First-principles data

Compound  System  Method  Remark  Theoretical ⟨E_IB⟩ − E_V of the lowest majority-spin gap impurity band [eV]  Theoretical bottom of the lowest majority-spin impurity band in the gap, above the valence band edge [eV]  Theoretical upper band edge of the lowest majority-channel dopant band within the bandgap, referenced to the VBM [eV]  Lowest in-gap impurity-band filling (majority spin) [%]  Share on W of the lowest majority-spin impurity band in the gap [%]  W neighbor projection of the lowest majority-spin in-gap impurity band [%]
MgZnO2 (Pmc21) with 12.5% of the Zn sites occupied by W (2.6×10²¹ cm⁻³)  ordered (non-random) alloy, ordered array of neutral dopants, undoped-host r2SCAN cell, site point group Cs, SOC off  LAK on r2SCAN geometries  not checked against measurements; the host is distorted throughout the cell; another form is close in energy, and other methods may prefer it; the valence band edge is ill-defined  1.68  1.17  1.86  100  6  3